Calculated properties

Crystal	Space group	Method	Remark	top zone-centre optical mode [cm^-1]
orthorhombic SiH3I	Pmn21	HSE06+D3	without LO-TO splitting	2264